First-principles data

In3As2Sb (No. 36) by HISS -> calculated smallest direct gap 0.382 eV, hole mass (harmonic mean over directions) 0.077 m_e
CoIn8 (No. 157), Mg_In center (next to 9 In), site fraction 1/24 by DFT (r2SCAN) -> density of states within about 0.4 eV of the Fermi level 0.506 states/eV per atom
oxide argyrodite Li6PO5Br, neutral V_P center, 52-site supercell by PBEsol+SOC -> net spin moment of the cell 4.998 μB, largest spin moment on one atom 0.982 μB, largest orbital moment on one atom, in size 0.019 μB
TaRh (No. 129), (001) surface, t_film = 6.0 Å by DFT (r2SCAN) -> surface energy 3.26 J/m2